First-principles data

Task: estimate the r2SCAN+rVV10 result for a Si atom (in C3H9Si; bonded to 3 C, and to O of the surface) of reacted SiMe3(NHSiMe3) (split into C3H10NSi (on Hf) and C3H9Si (on O)) on clean m-HfO2(001) (0.95 nm⁻² coverage) (remark: the surface is metastable, as it has a lower form; other products may be lower).
Answer: shortest Si–C bond length 1.85 angstrom, longest Si–C bond length 1.87 angstrom, length of the Si-O bond to the substrate 1.69 angstrom and height above the topmost non-hydrogen atom of the adsorbate-free surface 1.7 angstrom